We ran DFT (r2SCAN) on a neutral Y interstitial in FrY2F7 (Cmmm) (30-atom cell) and found that its total spin moment per cell is 1 μB and its highest spin moment of any atom is 0.232 μB. We ran r²SCAN+SOC on Bi substituting for Ge in Ca4Ag3Ge (R-3m) (1 in 4) and found that its density of states within about 0.4 eV of the Fermi energy is 0.436 states/eV per atom.